DFT results

| compound | space group | method | spacing between the uppermost valence band and the next one of like spin [eV] |
|---|---|---|---|
| LaOsO₅ | C2/c | r²SCAN | 0.98 |